[DFT (PBEsol)] Mg₃ZnO₄ in C2/m, No. 12, (010) surface plane, 4.5 Å thin film: electron affinity = 3.7 eV
[DFT (PBE)] Al₄P₂AsSb in Cm, No. 8, (010) surface plane, 8.1 Å thin film: electron affinity = 4.2 eV
[r2SCAN meta-GGA] BaZnPF in P4/nmm, (100) surface, 6.3 Å film: electron affinity = 2.8 eV
[HSE06@PBE] ZrSeS2 in Pm, sheet, 2 layers (remark: doubtful): electron affinity = 4.5 eV
[PBEsol+D3] BiSb₃Te₆ in Pm, No. 6, free-standing 2D crystal, 2-layer slab: electron affinity = 4.4 eV
[DFT (PBE)] SiGeO₄ in P2₁, No. 4, (100) surface plane, 4.4 Å thin film: electron affinity = 4.3 eV
[DFT (PBEsol)] InGaP₂ in P3m1, No. 156, (112̄0) surface plane, 4.0 Å thin film: electron affinity = 3.8 eV
[rSCAN] ZnSnI₆, free-standing 2D crystal: electron affinity = 5.3 eV
[r2SCAN+D3(BJ)] CdCl₂ in R3̄m, No. 166, free-standing 2D crystal, 2-layer slab: electron affinity = 3.9 eV
[DFT (PBEsol)] ZnTe in P6₄22, No. 181, (101̄0) surface plane, 9.9 Å thin film: electron affinity = 3.9 eV [experimental value: ZnTe (F-43m): electron affinity 3.5 eV (300 K)]
[RPBE] BN in F4̄3m, No. 216, (110) surface plane, 19.1 Å thin film: electron affinity = 4.0 eV [experimental value: BN (cubic, F-43m): electron affinity -0.3 eV]
[HSE06@PBE] ilmenite-type MgSnO₃ in R3̄, No. 148, (0001) surface plane, 18.8 Å thin film: electron affinity = 2.9 eV
[r2SCAN meta-GGA] BaFI, sheet: electron affinity = 2.3 eV
[DFT (PBEsol)] HfO2 in P42/nmc, (100) surface, 3.6 Å film: electron affinity = 2.3 eV [experimental value: HfO2 (phase not stated): electron affinity 2.7 eV]
[TPSS] rutile-type MgF₂, (001) surface plane, 10.8 Å thin film: electron affinity = 1.6 eV
[PBE+D3(BJ)] stishovite (SiO₂) in P4₂/mnm, No. 136, (110) surface plane, 14.8 Å thin film: electron affinity = 3.9 eV [experimental value: SiO2 (amorphous): electron affinity 0.9 eV (300 K, approximate)]
[r2SCAN+D4] CdTe, (110) surface plane, 7.0 Å thin film: electron affinity = 3.6 eV [experimental value: CdTe (zinc blende, F-43m): electron affinity 4.28 eV (300 K)]
[DFT (PBE)] BaSrZr₂O₆ in I4̄2m, No. 121, (100) surface plane, 11.8 Å thin film: electron affinity = 2.2 eV
[DFT (PBE)] SnGeO₄, thin (001)-oriented layer, ~8 Å thick ({101} of the parent tetragonal lattice), outermost O replaced by Se: electron affinity = 5.2 eV
[PBE0@PBE] ZrSn₂S₃Se₃ in Cm, No. 8, free-standing 2D crystal, 2-layer slab (remark: doubtful): electron affinity = 4.9 eV
[DFT (PBEsol)] ZnO, (101̄0) surface plane, 11.2 Å thin film: electron affinity = 5.0 eV [experimental value: electron affinity 4.6 eV (single crystal, (10-10) face, sputtered and annealed, extrapolated to time zero after annealing, ARUPS)]
[DFT (PBEsol)] YSc₂InN₄ in I4/mmm, No. 139, (100) surface plane, 9.3 Å thin film: electron affinity = 2.8 eV
[HSE06@PBE] SnSi₅ in P3m1, No. 156, (112̄0) surface plane, 4.0 Å film with H-terminated surfaces: electron affinity = 2.7 eV
[DFT (PBE)] Li₂GeO₃ in Cmc2₁, No. 36, (100) surface plane, 14.5 Å thin film: electron affinity = 2.6 eV